DFT results

Task: estimate the r2SCAN+rVV10 result for monoclinic ordered InSe0.25S0.75 (space group Pm).
Answer: formation energy -0.69 eV per atom